DFT results

Formula & Space group & Case & Functional & Remark & Energy of formation [eV/atom] \\
\hline
Y5SiS4 & I4/m & - & DFT-PBEsol & - & -1.9 \\
Zr3Ti5Si8 & Pm & - & DFT-HSE06 & doubtful: it includes the strain energy of another functional's geometry & -0.9 \\
AuIn2SnBi & P3m1 & - & DFT-PBEsol & - & 0.0 \\
MgSc2Fe & P4/mmm & - & MACE-MPA-0 (machine-learned potential) & - & -0.1 \\
Fe$_{5}$Co$_{6}$In & #71 & - & MACE-MPA-0 (machine-learned potential) & - & 0.0 \\
PdCoSi$_{4}$ & #166 & - & rSCAN & doubtful: it includes the strain energy of another functional's geometry & -0.3 \\
TaGeAs & #129 & - & DFT-r2SCAN & - & -0.4 \\
Cd$_{4}$MgS$_{5}$ & #119 & - & AM05 & doubtful: it includes the strain energy of another functional's geometry & -0.7 \\
La$_{2}$Ni$_{4}$P$_{3}$ & #119 & - & MACE-MPA-0 (machine-learned potential) & - & -1.0 \\
Sn$_{2}$ZrSe$_{5}$Te & #156 & - & PET-OMat-S (machine-learned potential) & doubtful: it includes the strain energy of another functional's geometry & -0.6 \\
Ti$_{2}$Co & #140 & - & PET-OMat-S (machine-learned potential) & - & -0.3 \\
C$_{10}$H$_{8}$Br$_{2}$Cl$_{2}$Bi$_{2}$Pt & #2 & - & r2SCAN+D3(BJ) & - & 0.1 \\
BaRuO$_{4}$ & #88 & - & DFT-r2SCAN & not the ground state & -1.8 \\
Ba$_{2}$SrSn$_{3}$O$_{9}$ & #123 & - & DFT-PBEsol & - & -2.3 \\
TlCuTiS3 & P21/m & - & DFT-PBEsol & - & -0.9 \\
Ti$_{4}$AlN$_{4}$ & #87 & - & RPA@r2SCAN & - & -1.4 \\
TaCo$_{5}$Al$_{4}$ & #123 & - & DFT-r2SCAN & - & -0.5 \\
MgCu$_{2}$SiSSe$_{3}$ & #8 & Cm order with 50% unlike pairs & SevenNet-l3i5 (machine-learned potential) & - & -0.6 \\
CdPbBiSb & #24 & - & DFT-r2SCAN & - & 0.0 \\
La$_{4}$PdIrSn$_{8}$ & #8 & - & DFT-r2SCAN & - & -0.8 \\
MoAs & Cmcm & - & DFT (LDA) & doubtful: it includes the strain energy of another functional's geometry & -0.2 \\
Pb$_{2}$BiSbTe$_{5}$ & #1 & - & DFT-PBEsol & - & -0.2 \\
In$_{4}$Ga$_{3}$As$_{6}$Sb & #160 & - & DFT-r2SCAN & - & -0.4 \\
C$_{2}$H$_{9}$N$_{4}$O$_{4}$P & #9 & - & optB88-vdW & doubtful: it includes the strain energy of another functional's geometry & -0.8 \\
MoReS$_{2}$Te$_{2}$ & #187 & - & rev-vdW-DF2 & - & -0.3 \\
LiSmAg2P2 & P-3m1 & - & PET-OMat-S (machine-learned potential) & - & -0.7 \\
NbMo$_{3}$Se$_{7}$Te & #156 & - & rev-vdW-DF2 & - & -0.7 \\
Hg$_{2}$Zn$_{2}$S$_{3}$Te & #160 & - & DFT-PBEsol & - & -0.4 \\
RuIr$_{3}$O$_{8}$ & #71 & - & DFT-PBEsol & - & -1.0 \\
CuNCO & Cm & - & r2SCAN+rVV10 & - & -0.3 \\
MoFe$_{4}$Au & #216 & - & TM & doubtful: it includes the strain energy of another functional's geometry & 0.1 \\
HgCdSTe & #160 & - & DFT-PBEsol & - & -0.3 \\